We ran r²SCAN on Sc8CTe4Se3 (R-3m) and found that its mean Bader basin volume V_Bader of Sc is 11.7 Å^3, its mean Bader basin volume V_Bader of C is 21.3 Å^3, its mean Bader basin volume V_Bader of Te is 36.5 Å^3 and its mean Bader basin volume V_Bader of Se is 29.4 Å^3.
When Ca2Cu2Sn (Immm) is calculated with r²SCAN, the mean Bader basin volume V_Bader of Ca is 14.8 Å^3, the mean Bader basin volume V_Bader of Cu is 22.2 Å^3 and the mean Bader basin volume V_Bader of Sn is 35.5 Å^3.
When ZrNi4As2 (P42/mnm) is calculated with r²SCAN, the mean Bader basin volume V_Bader of Zr is 13.8 Å^3, the mean Bader basin volume V_Bader of Ni is 11.3 Å^3 and the mean Bader basin volume V_Bader of As is 16.4 Å^3.
We ran r2SCAN+rVV10 on CaHfBi (P4/nmm) and found that its mean Bader basin volume V_Bader of Ca is 15.0 Å^3, its mean Bader basin volume V_Bader of Hf is 22.5 Å^3 and its mean Bader basin volume V_Bader of Bi is 43.4 Å^3.